{"compound": "HfGe2", "space_group": "Cmcm", "system": "-1% uniaxial strain along [001]", "method": "PBEsol", "theoretical bandgap energy [eV]": 0.00, "experiment": "unstrained HfGe2 (Cmcm): band gap = 0 eV (a metal, no gap)"}